First-principles data

CdZn2S2Se(100) (I-4m2), 7.9 Å thick film by PBEsol => conduction band minimum below the vacuum level 4.00 eV